DFT results

When RuAgCo2Al4 [I4/mmm] is calculated with DFT-HSE06, the mean atomic volume is 12.7 Å³ per atom.
When As₄BiGaIn₄ [R3m] is calculated with DFT-PBEsol, the mean atomic volume is 28.9 Å³ per atom.